At the r2SCAN with semicore states level, an O atom (bonded to 2 In and 1 Ga at 1.83 to 2.30 Å) in InGaZnO4 (amorphous, quench rate = 270 K/ps) (defect-free, quenched sample 4) (remark: such values missed their lab check; a learned potential made the glass) shows a ¹⁷O quadrupole coupling constant (C_Q) of 5.39 MHz.